HfSnS4 (hafnium tin sulfide) (P3m1)
functional: DFT (LDA)
hole effective mass (harmonic mean over directions): 0.695 m_e